Computed values

r²SCAN run on TmNi4In (F-43m) finished: resistivity rise at 300 K = 0.36 % per K, resistivity at 77 K = 3.6 μΩ cm, resistivity of 8nm wire along best of three axes at 300 K = 36 μΩ cm, current weighted mean free path at 300 K = 5.5 nm, Drude lifetime at 300 K = 17 fs, electronic thermal conductivity by Wiedemann Franz at 300 K = 31 W/(m K)
r²SCAN run on Zr2GeSiTe2 (P-4m2) finished: resistivity rise at 300 K = 0.38 % per K, resistivity at 77 K = 2.3 μΩ cm, resistivity of 8nm wire along best of three axes at 300 K = 37 μΩ cm, current weighted mean free path at 300 K = 16 nm, Drude lifetime at 300 K = 22 fs, electronic thermal conductivity by Wiedemann Franz at 300 K = 38 W/(m K)
r²SCAN run on Ni3P (Cmcm) finished: resistivity rise at 300 K = 0.38 % per K, resistivity at 77 K = 1.5 μΩ cm, resistivity of 8nm wire along best of three axes at 300 K = 15 μΩ cm, current weighted mean free path at 300 K = 12 nm, Drude lifetime at 300 K = 26 fs, electronic thermal conductivity by Wiedemann Franz at 300 K = 65 W/(m K)
r²SCAN run on Ca-Ta-Ir-Al compound CaTaIr2Al (I-4m2) finished: resistivity rise at 300 K = 0.35 % per K, resistivity at 77 K = 8.1 μΩ cm, resistivity of 8nm wire along best of three axes at 300 K = 50 μΩ cm, current weighted mean free path at 300 K = 3.7 nm, Drude lifetime at 300 K = 8.3 fs, electronic thermal conductivity by Wiedemann Franz at 300 K = 17 W/(m K)